Calculated properties

tetragonal lanthanum oxytelluride [I4/mmm, no. 139] by r2SCANh -> calculated electronic band gap 2.96 eV
hexagonal B2 Be3 Ir1 La3 [P-62m, no. 189] by r2SCAN -> formation energy -0.16 eV atom⁻¹
Y2S3 [Pnma] by r2SCAN -> formation energy -2.39 eV atom⁻¹; vs measured: Y2S3 (P21/m): formation enthalpy -1180 kJ/mol (298 K)
α-bismuth tetratitanate by MPB, on r2SCAN with the gap of HSE06 -> shortest wavelength with anomalous dispersion in a waveguide 644 nm